{"formula": "Na2Zn2SiSe", "sg": "P4mm", "xc": "HSE06@PBE", "theoretical band gap [eV]": 0.89}
{"formula": "ordered K0.75Na0.25", "sg": "Fm-3m", "xc": "DFT (PBEsol)", "theoretical band gap [eV]": 0.00}
{"formula": "InSb2Se4Br", "case": "isolated sheet", "xc": "rev-vdW-DF2", "theoretical band gap [eV]": 1.21}
{"formula": "K3Sb", "sg": "P63/mmc", "xc": "HSE06@PBE", "theoretical band gap [eV]": 1.00, "experiment": "band gap = 1.1 eV (hexagonal, n-type photocathode)"}